First-principles data

r²SCAN+rVV10 predicts that the (310) Bi1 La1 Sr4 Te4 surface (space group I4/m) has a surface energy of 0.5 J m⁻².
r²SCAN+rVV10 predicts that Ba7 Bi1 Ga2 (space group Cmc21) has a density of 4.70 g/cm³, an energy relative to competing phases of 42 meV/atom, a cohesive energy of 2.89 eV atom⁻¹ and a Fermi-level density of states of 0.35 per eV per atom.
r²SCAN+rVV10 gives Ag8 Li2 Mg5 Pb5 S20 (space group I-4) a ΔE_f of -0.6 eV atom⁻¹.
r²SCAN+rVV10 gives Se7 Ta3 (space group P-3) a ΔE_f of -0.8 eV atom⁻¹.
r²SCAN+rVV10 predicts that Mo8 Re1 S15 (space group Cm) has a maximum local magnetic moment of 2.23 μB, a μ_0M_s of 0.00 T and an energy of the lowest non-ferromagnetic order relative to the ferromagnetic state of -37 meV per magnetic atom.
r²SCAN gives Mn3 Mo1 N4 (space group P63/mmc) a net magnetization of 0.0 μB/atom.
r²SCAN predicts that Li1 O6 Rh3 (space group P2/m) has an average volume per atom of 11 Å3/atom.
r²SCAN gives Ag1 Hg1 O4 V1 (space group P21/c) a net magnetization of 0.0 μB/atom.
DD-r²SCANH with spin-orbit coupling gives Al3 In1 P4 (space group P-43m) a difference between the lowest direct and fundamental band gaps (E_dir − E_g) in DD-r2SCANH of 0.00 eV.
r²SCAN+rVV10 predicts that S10 Se4 Si7 (space group Ibam) has a density of 2.60 g/cm³, an energy relative to competing phases of 16 meV/atom and a cohesive energy of 4.24 eV atom⁻¹.
r²SCAN gives MgNiIr4Zn2 (space group Pmn21) a density of 14.89 g/cm³, an energy relative to competing phases of 73 meV/atom, a cohesive energy of 4.92 eV atom⁻¹ and a Fermi-level density of states of 0.61 per eV per atom.
GGA-PBEsol gives the (110) cubic samarium oxide surface a surface energy of 1.2 J m⁻².
HSE gives Al1 Ga1 Mo1 (space group P3212) a calculated band gap of 0.0 eV.
r²SCAN gives Hf3 Li2 N4 (space group R-3m) (substrate: GaN(0001)) a strain ε at the optimal simple lattice match with GaN(0001) of 1.1 %, a lattice mismatch strain on GaN(0001) (best symmetry-preserving match) of 1.1 %, a lattice mismatch strain with GaN(0001) for the best simple match that retains symmetry of 1.1 % and a minimum coincidence cell area A_min on GaN(0001) for misfit up to 2% of 9 Å².
r²SCAN gives Li2TiTaAl4 (space group P4/mmm) an average volume per atom of 15 Å3/atom.
HSE predicts that DyAlO3 (space group Pnma) (remark: 4f levels left out) has a calculated minimum vertical gap between the valence and conduction bands of 7.46 eV and a calculated band gap including spin-orbit coupling of 7.40 eV.
r²SCAN gives Si23 Sn1 (space group P3m1) a net magnetization of 0.0 μB/atom.
r²SCAN gives B3 Mo1 Ti1 (space group Cmcm) an average volume per atom of 9 Å3/atom.
GGA-PBEsol predicts that SrAl3Si (space group P4/nmm) has an average volume per atom of 21 Å3/atom.
r²SCAN gives the neutral O vacancy (V_O) in Hf1 Li4 O6 Ti1 (space group C2/c) a change in net magnetic moment per vacancy of 0.00 μB.
r²SCAN gives interstitial O in Hf13TaAs14 (space group P63) a binding energy of a single interstitial O atom of 2.23 eV, a relaxation volume of one O interstitial of 11.1 Å³ and a total magnetic moment of the cell with one extra O atom relative to the pristine cell of 0.00 μB.
r²SCAN predicts that BeGa23Nb5PO48 (space group Cm) has a ΔE_f of -2.2 eV atom⁻¹.
r²SCAN+rVV10 predicts that Pr1 S3 Sc1 (space group Pnma) has a modulus of rigidity of 40 GPa and an E of 104 GPa.
r²SCAN, harmonic predicts that La17ScZn17GeSi18 (space group Pmm2) (element: Sc) has an RMS displacement of Sc along one axis at 298 K (r2SCAN) of 0.121 Å.